Computed values

| Compound | Symmetry | Case | Functional | Relative coherence contribution to the lattice thermal conductivity at 300 K (BTE, machine-learned potential) [%] | Four-phonon scattering fraction for heat-carrying phonons at 300 K (BTE, MLIP) [%] | κ-weighted median phonon MFP (MLIP, BTE, 300 K) [nm] | Phonon thermal conductivity along a at 300 K from the BTE with MLIP force constants [W/(m K)] | Lattice thermal conductivity κ_b at 300 K from BTE calculations with an ML potential [W/(m K)] | Phonon thermal conductivity along the c axis at 300 K from the BTE with an ML potential [W/(m K)] |
|---|---|---|---|---|---|---|---|---|---|
| Ge2ON2 | Amm2 | temperature: 300 | Boltzmann equation in PET-MAD, on a structure that the potential relaxed and DFT didn't | 0.54 | 7.5 | 84.7 | 41.93 | 16.44 | 15.00 |